| crystal | space group | system | experiment | functional | remark | calculated electronic band gap [eV] |
|---|---|---|---|---|---|---|
| Nb2V2C3N | No. 166 | - | - | HSE | - | 0.0 |
| alpha-O | No. 12 | input structure in space group C2/m | - | DD-RSH-CAM | - | 11.2 |
| Mg2Cd2ZnS5 | No. 44 | - | - | r2SCAN0 | - | 4.1 |
| Co2PtSiGe | No. 38 | - | - | r²SCAN | - | 0.0 |
| Cs2U2O7 | No. 12 | biaxial ε∥ = +1.5%, (001) plane | - | B3PW91 | - | 3.7 |
| Fe5Si | No. 164 | biaxial ε∥ = +0.5%, (0001) plane | - | GGA-PBEsol | - | 0.0 |
| HCl | No. 225 | 1.5 GPa | - | LDA | - | 0.0 |
| PuRh3 | No. 221 | biaxial ε∥ = +1.2%, (111) plane | unstrained PuRh3 (AuCu3 type, Pm-3m): band gap = 0 eV (metallic, no gap) | r²SCAN | - | 0.0 |
| Sr2Ag2PSb | No. 187 | - | - | HSE12 | doubtful | 0.5 |
| Mn2RuInN | No. 123 | - | - | LDA | - | 0.0 |
| Rb3FeH6 | No. 225 | - | - | LDA | - | 0.0 |
| NbWMo2 | No. 225 | - | - | GGA-PBEsol | - | 0.0 |